According to r²SCAN, BiSiBO5 in P3_1, trigonal has a net spin moment of 0.0 Bohr magnetons per atom.

According to r2SCAN+U, Lu2Ti2O7 in P2_1, monoclinic has a net spin moment of 0.0 Bohr magnetons per atom.

According to r²SCAN, SrTa3O6 in Immm has a net spin moment of 0.0 Bohr magnetons per atom.

According to r²SCAN, Sc3Hf2TaB12 in P6/mmm has a net spin moment of 0.0 Bohr magnetons per atom.

According to r2SCAN+D4, Ti2CH2 in P-3m1, trigonal has a net spin moment of 0.0 Bohr magnetons per atom.

At the r2SCAN+rVV10 level, InGa2N3 in Imm2, orthorhombic shows a net spin moment of 0.0 Bohr magnetons per atom.

According to r2SCAN+U, ordered Li2HfW0.125Mo0.875O6 in R3, rhombohedral has a net spin moment of 0.0 Bohr magnetons per atom.

According to r²SCAN, luberoite (Pt5Se4) has a net spin moment of 0.0 Bohr magnetons per atom.